Simulation summary

DD-PBE0 on HSE06 geometries gives Al on Hf's site next to interstitial Cu in monoclinic HfO2 (P21/c) (charge +3, spin 1/2, about C1 symmetry, nucleus: O with 3 Hf at 2.14 to 2.20 Å, with the most spin) an isotropic part of the ¹⁷O hyperfine tensor of -46.6 MHz, a ¹⁷O anisotropic hfi parameter (A∥ − a)/2 of -115 MHz, an eQV_zz/h at the ¹⁷O nucleus of -11.9 MHz and a spin density integrated over the atom's Voronoi cell of 0.726 electrons.

HSE06 predicts that F on O's site next to F on O's site in α-Al2O3 (R-3c) (charge +1, spin 1/2, about C2 symmetry, nucleus: O with 4 Al at 1.85 to 2.00 Å, 3.64 Å from the atom with the most spin) (remark: this charge is never the stable one) has an isotropic part of the ¹⁷O hyperfine tensor of -13.2 MHz, a ¹⁷O anisotropic hfi parameter (A∥ − a)/2 of -1.26 MHz, an eQV_zz/h at the ¹⁷O nucleus of 2.63 MHz, a η of 0.55, a spin density integrated over the atom's Voronoi cell of 0.013 electrons and a local s-channel spin population (PAW-sphere projection) of 0.001 electrons.